DFT results

## p(2×2) asymmetric-dimer reconstruction of clean Ge(100), surface Ge atom (bonded to 2 Ge, and to C of the adsorbate; level with the adsorbate-free surface's top heavy atom) beside reacted CH2 (inserted into a surface Ge-Ge bond), at a coverage of 0.78/nm²
r²SCAN ΔSCF on r²SCAN+rVV10 geometries results
remark: a 3p hole stands in for the 3d one; other products may be lower
BE(Ge 3d5/2) relative to E_vac of the surface prior to adsorption (single-line experimental calibration): 33.48 eV
XPS chemical shift of Ge 3d5/2 from the substrate component: -0.32 eV
Ge 3d5/2 core-level shift excluding final-state screening, relative to the same line of the substrate: -0.33 eV
final-state term of ΔEB(Ge 3d5/2) relative to the substrate peak: 0.01 eV

## H/Si₀.₅Ge₀.₅(100)-(2×1) with two H per dimer, one on each atom, surface Ge atom (bonded to H and 2 Ge, and to Zn of the adsorbate; 0.1 Å above the adsorbate-free surface's top heavy atom) beside reacted ZnMe2 (split into CH3Zn (on Ge) and CH3 (on Si)), at a coverage of 0.82/nm²
PBEsol ΔSCF on r²SCAN+rVV10 geometries results
remark: its lab check passed, but had no case like this; one random arrangement of the alloy; a 3p hole stands in for the 3d one; other products may be lower
BE(Ge 3d5/2) relative to E_vac of the surface prior to adsorption (single-line experimental calibration): 33.69 eV
XPS chemical shift of Ge 3d5/2 from the substrate component: 0.00 eV